- bismuth oxytelluride (space group #139): HSE calculated electronic band gap 0.35 eV